Computed values

HSE run on hexagonal GaN, Ga–B complex (Ga_i–B_Ga), charge 0, spin 1/2, about Cs symmetry, nucleus: N with 4 Ga at 1.91 to 1.98 Å, 2.66 Å from the atom with the most spin, mean of 2 alike finished: smallest-magnitude principal value of the ¹⁴N hyperfine tensor = 2.68 MHz, intermediate-magnitude principal value of the ¹⁴N hyperfine tensor = 2.69 MHz, largest-magnitude principal component of the nitrogen-14 hyperfine interaction = 4.41 MHz, part of the ¹⁴N hyperfine constant a_iso due to core-electron spin polarization = -0.41 MHz
HSE run on wurtzite AlN, O–Ge complex (ON–GeAl), charge +1, spin 1/2, about Cs symmetry, nucleus: N with 1 Ge at 1.89 Å and 3 Al at 1.90 to 1.93 Å, 1.89 Å from the atom with the most spin, mean of 2 alike (remark: this charge is never the stable one) finished: smallest-magnitude principal value of the ¹⁴N hyperfine tensor = 20.0 MHz, intermediate-magnitude principal value of the ¹⁴N hyperfine tensor = 20.1 MHz, largest-magnitude principal component of the nitrogen-14 hyperfine interaction = 33.2 MHz, part of the ¹⁴N hyperfine constant a_iso due to core-electron spin polarization = -3.79 MHz
HSE run on cubic BN, Ni-for-B substitution (NiB), charge 0, spin 3/2, about Td symmetry, nucleus: N with 4 B at 1.55 to 1.57 Å, 3.97 Å from the atom with the most spin, mean of 12 alike finished: smallest-magnitude principal value of the ¹⁴N hyperfine tensor = 0.98 MHz, intermediate-magnitude principal value of the ¹⁴N hyperfine tensor = 0.98 MHz, largest-magnitude principal component of the nitrogen-14 hyperfine interaction = 2.06 MHz, part of the ¹⁴N hyperfine constant a_iso due to core-electron spin polarization = -0.26 MHz
HSE run on beta-Si3N4, Mg–Al complex (MgSi–AlSi), charge 0, spin 1/2, about C1 symmetry, nucleus: N with 3 Si at 1.72 to 1.73 Å, 2.74 Å from the atom with the most spin finished: smallest-magnitude principal value of the ¹⁴N hyperfine tensor = -0.84 MHz, intermediate-magnitude principal value of the ¹⁴N hyperfine tensor = -0.86 MHz, largest-magnitude principal component of the nitrogen-14 hyperfine interaction = 5.89 MHz, part of the ¹⁴N hyperfine constant a_iso due to core-electron spin polarization = -2.06 MHz